## bare amorphous InGaZnO4, surface Zn atom (bonded to H and 3 O; 1.1 Å below the adsorbate-free surface's top heavy atom) beside intact adsorbed SiH2I2, coverage 0.86 per nm²
HSE06 ΔSCF on r2SCAN+rVV10 geometries results
remark: its lab check passed, but had no case like this; one small patch, and a learned potential made the glass; its calibration, in a metal, may not carry over; at best metastable, as a reacted form is lower
Zn 2p3/2 BE (vs. E_vac of the adsorbate-free surface, one-point calibration to experiment): 1028.60 eV

## hydroxylated wurtzite ZnO(0001), with 5.6 bridging OH per nm², surface Zn atom (bonded to 3 O, and to O of the adsorbate; 1.4 Å below the adsorbate-free surface's top heavy atom) beside the adsorbed product of the step O-H* + MoO2Cl2 → O-MoO2Cl* + HCl, coverage 0.92 per nm²
r2SCAN ΔSCF on r2SCAN+rVV10 geometries results
remark: its lab check passed, but had no case like this; the slab has an unscreened polarization field; the slab's own field lowers the top's lines by roughly 0.2 eV against the substrate's; its calibration, in a metal, may not carry over; the product may have lower forms
Zn 2p3/2 BE (vs. E_vac of the adsorbate-free surface, one-point calibration to experiment): 1024.35 eV

## bare NiAl(110), Zn atom (bonded to 2 C, and to 2 Al of the surface) of intact adsorbed ZnMe2, coverage 1.08 per nm²
r2SCAN ΔSCF on r2SCAN+rVV10 geometries results
remark: its lab check passed, but had no case like this; its calibration, in a metal, may not carry over; at best metastable, as a reacted form is lower
Zn 2p3/2 core-electron binding energy (CEBE) from EF on a scale anchored to one measured line: 1021.19 eV

## bare (0001)-oriented β-Si₃N₄ surface, Zn atom (in C2H5Zn; bonded to C, and to 3 N and Si of the surface) of reacted ZnEt2 (split into C2H5Zn (on N and Si) and C2H5 (on Si)), coverage 0.67 × 10¹⁴ cm⁻²
r2SCAN ΔSCF on r2SCAN+rVV10 geometries results
remark: its lab check passed, but had no case like this; the surface is metastable, as it has a lower form; its calibration, in a metal, may not carry over; other products may be lower; less sure, as electrons probably drifted into a level that the hole pulls down
Zn 2p3/2 BE (vs. E_vac of the adsorbate-free surface, one-point calibration to experiment): 1028.54 eV

## a-Al₂O₃/a-InGa₃Zn₂O₈ stack, mean line of the regular Zn atoms inside the amorphous InGa3Zn2O8 in a stack
PBEsol ΔSCF on HSE06 geometries results
remark: one small model of the interface
Zn 2p3/2 photoelectron binding energy Eb (from the a-InGa₃Zn₂O₈ valence-band top, scale anchored to one experimental line): 1019.98 eV